Computed values

1. O vacancy with added N near the interface of amorphous HfO2 on monolayer WSe2, 2.0 Å from interface 1 on the amorphous HfO2 side: TASK (remark: one site in one model; shallow levels aren't counted) stable charge across the gap of monolayer WSe2 -1 e
2. the gas-phase ion-pair formation e⁻ + N2H2 → N2H⁺ + H⁻ + e⁻, parent molecule: diazene: r2SCAN-D4//ωB97X-D3(BJ) (remark: not checked against measurements) thermochemical threshold energy at 0 K 10.28 eV